## pristine Cu(111), surface Cu atom (bonded to H and 9 Cu, and to Si of the adsorbate; 0.1 Å above the adsorbate-free surface's top heavy atom; one of 2 alike) beside reacted Si2H6 (split into 2 × SiH3 (on Cu)), adsorption density 1.14 nm⁻²
RPBE ΔSCF on r²SCAN+rVV10 geometries results
remark: its lab check passed, but had no case like this; other products may be lower
Cu 2p3/2 BE (vs. EF, one-point calibration to experiment): 933.01 eV
Cu 2p3/2 binding energy shift relative to the substrate peak: 0.20 eV